According to r²SCAN+D3(BJ), AgLaO₂ (R3̄m) has a V/N of 19.2 Å3/atom.